Calculations on CsBrCl3 in I4/mmm, no. 139 with r2SCAN+rVV10 yield a calculated band gap of 1.8 eV.

Calculations on CuAs2Cl in C2/m, no. 12 with HSE06 yield a calculated band gap of 1.2 eV.